Calculated properties

Q: What does DFT-HSE06 give for a (100) slab of Ti-Ni-Cu compound TiNiCu₂ (P4/nmm, #129) (9.2 Å thin film)?
A: The work function is 4.0 eV.

Task: estimate the DFT-HSE06 result for a (100) slab of Sr-Ag-Zn compound SrAg₂Zn₂ (P4/nmm, #129) (8.9 Å thin film).
Answer: work function 3.4 eV

Q: What does DFT-HSE06 give for a (100) slab of Sr-Ca-Zn compound SrCa₂Zn₂ (Cmmm, #65) (8.8 Å thin film)?
A: The work function is 2.8 eV.

Task: estimate the DFT-HSE06 result for the (001) surface of Zr4Al (I4/m) (4.2 Å film).
Answer: work function 3.3 eV

Task: estimate the DFT-r2SCAN result for a (110) slab of Mo-Ru-Al compound MoRuAl (I4mm, #107) (8.3 Å thin film).
Answer: work function 4.6 eV

Q: What does DFT-r2SCAN give for a (010) slab of Ni-Ag-Sn-Bi compound Ni₃AgSn₂Bi (Cm, #8) (8.3 Å thin film)?
A: The work function is 4.4 eV.

Task: estimate the DFT-PBEsol result for a (010) slab of Co-Ga compound Co₇Ga₃ (C2/m, #12) (6.0 Å thin film).
Answer: work function 5.0 eV

Q: What does DFT-PBEsol give for a (110) slab of Rh-Pd compound RhPd₈ (I4/mmm, #139) (5.8 Å thin film)?
A: The work function is 5.2 eV.